Task: estimate the GFN1-xTB (tight binding) result for hexagonal WSSe [P-6m2] (remark: doubtful: it relaxed to a cell whose proportions differ from the given one's by over 8%).
Answer: energy relative to the P3m1 ordering -5.518 meV per atom

Q: What does PW91 give for trigonal MoSSe [P-3m1] (remark: doubtful: it includes the strain energy of another functional's geometry)?
A: The energy relative to the P3m1 ordering is 1.628 meV per atom.

Task: estimate the MACE-MPA-0 (machine-learned potential) result for monoclinic ordered ZnSe0.5Te0.5 [Cm].
Answer: energy relative to the P3m1 ordering 0.158 meV per atom

Task: estimate the PBE0 result for hexagonal Mo2SSeTe2 [P-6m2] (P-6m2 order with 14% unlike pairs) (remark: doubtful: it includes the strain energy of another functional's geometry).
Answer: energy relative to the P3m1 ordering 0.974 meV per atom

Q: What does MACE-MPA-0 (machine-learned potential) give for MgNiO2 [R-3m]?
A: The energy relative to the P3m1 ordering is -15.78 meV per atom.

Q: What does LAK give for ZrNbN2 [R-3m] (remark: doubtful: it includes the strain energy of another functional's geometry)?
A: The energy relative to the P3m1 ordering is -20.40 meV per atom.

Task: estimate the r2SCAN meta-GGA result for trigonal ZrTiTaN3 [P-3m1] (P-3m1 order with 33% unlike pairs) (remark: doubtful: it includes the strain energy of another functional's geometry).
Answer: energy relative to the P3m1 ordering -0.311 meV per atom

Q: What does DFT (PBEsol) give for trigonal ordered WS1.5Se0.5 [P-3m1] (remark: doubtful: it includes the strain energy of another functional's geometry)?
A: The energy relative to the P3m1 ordering is 0.927 meV per atom.